Simulation summary

At the r²SCAN level, neutral scandium on the silicon site (Sc_Si) (next to 6 Sc and 3 Zr) in ScZrSi (scandium zirconium silicide) in P-62m, #189 (27-atom host supercell) shows an average outward relaxation of the first-neighbor shell around the defect of 0.082 angstrom and a greatest distance moved by any host atom of 0.176 angstrom. At the r²SCAN level, the neutral niobium vacancy (V_Nb) in Nb2CSb in R-3m, #166 (28-atom host supercell) shows an average outward relaxation of the first-neighbor shell around the defect of 0.090 angstrom and a greatest distance moved by any host atom of 0.144 angstrom. At the r²SCAN level, a neutral Ru vacancy in RuPt2 in I4/mmm (27-atom cell) shows an average outward relaxation of the first-neighbor shell around the defect of -0.043 angstrom and a greatest distance moved by any host atom of 0.099 angstrom. According to r²SCAN, a neutral Cu vacancy in Cu4I3Cl in P-43m (32-atom cell) has an average outward relaxation of the first-neighbor shell around the defect of -0.006 angstrom and a greatest distance moved by any host atom of 0.175 angstrom. According to r²SCAN, the neutral antimony vacancy (V_Sb) (site 1 of 2) in ordered InAs0.2Sb0.8 in Cm, #8 (30-atom host supercell) has an average outward relaxation of the first-neighbor shell around the defect of -0.268 angstrom and a greatest distance moved by any host atom of 0.913 angstrom. At the r²SCAN level, neutral aluminum on the yttrium site (Al_Y) (next to 1 Al and 7 Zn) in Y-Zn-Al compound Y6Zn5Al in Cmmm, #65 (36-atom host supercell) shows an average outward relaxation of the first-neighbor shell around the defect of -0.106 angstrom and a greatest distance moved by any host atom of 0.197 angstrom. At the r²SCAN level, the neutral barium vacancy (V_Ba) in Ba-Mg-Au-Ag compound BaMgAuAg in R3m, #160 (32-atom host supercell) shows an average outward relaxation of the first-neighbor shell around the defect of -0.014 angstrom and a greatest distance moved by any host atom of 0.252 angstrom. At the r²SCAN level, the neutral silicon vacancy (V_Si) (next to 5 Hf, 1 Mo and 3 Ta) in Hf2TaMoSi2 (hafnium tantalum molybdenum silicide) in Pmn21, #31 (24-atom host supercell) shows an average outward relaxation of the first-neighbor shell around the defect of -0.028 angstrom and a greatest distance moved by any host atom of 0.171 angstrom. According to r²SCAN+D3(BJ), the neutral sulfur vacancy (V_S) (site 3 of 3) in ordered HfS1.5Se0.5 in P3m1, #156 (24-atom host supercell) has an average outward relaxation of the first-neighbor shell around the defect of 0.075 angstrom and a greatest distance moved by any host atom of 0.075 angstrom. According to r²SCAN, a neutral Ni vacancy in Fe7Ni in I4/mmm (32-atom cell) has an average outward relaxation of the first-neighbor shell around the defect of -0.094 angstrom and a greatest distance moved by any host atom of 0.094 angstrom. According to r²SCAN, a neutral W vacancy in Ta2WCN2 in P1 (36-atom cell) has an average outward relaxation of the first-neighbor shell around the defect of 0.071 angstrom and a greatest distance moved by any host atom of 0.092 angstrom. At the r²SCAN level, the neutral scandium vacancy (V_Sc) in Sr-Sc-Pt-Zn compound Sr2ScPt4Zn3 in P-4m2, #115 (40-atom host supercell) shows an average outward relaxation of the first-neighbor shell around the defect of -0.040 angstrom and a greatest distance moved by any host atom of 0.117 angstrom. At the GGA-PBEsol level, a neutral Mn vacancy in RbMnP in P4/nmm (24-atom cell) shows an average outward relaxation of the first-neighbor shell around the defect of -0.094 angstrom and a greatest distance moved by any host atom of 0.187 angstrom. At the r²SCAN level, a neutral La-on-Al antisite in Ca2LaAlN in P4/mmm (30-atom cell) shows an average outward relaxation of the first-neighbor shell around the defect of 0.133 angstrom and a greatest distance moved by any host atom of 0.195 angstrom. At the r²SCAN level, a neutral In vacancy (4-fold site) in In4SnO8 in C2/m (26-atom cell) shows an average outward relaxation of the first-neighbor shell around the defect of 0.064 angstrom and a greatest distance moved by any host atom of 0.270 angstrom. According to r²SCAN, neutral chromium on the zirconium site (Cr_Zr) (site 3 of 3) in Zr6CrN7 (zirconium chromium nitride) in R-3m, #166 (42-atom host supercell) has an average outward relaxation of the first-neighbor shell around the defect of -0.094 angstrom and a greatest distance moved by any host atom of 0.100 angstrom.